DFT results

compound & symmetry & method & electronic DOS at the Fermi energy [per eV per atom] \\
\hline
SnAuCu6 & #187 & r²SCAN & 0.31 \\
Sn6Nb6Y & #71 & r²SCAN & 0.25 \\
SrMg6Au4 & P-6m2 & r²SCAN & 0.46 \\
W2La2C3 & #12 & r²SCAN & 0.33 \\
BaSiAs3 & #1 & r2SCAN+rVV10 & 0.18 \\
HfMn4Pt15 & P4/mmm & r²SCAN & 0.69 \\
Ni6CoZr2 & #12 & r²SCAN & 0.82 \\
Nb3N2 & #167 & r²SCAN & 0.51 \\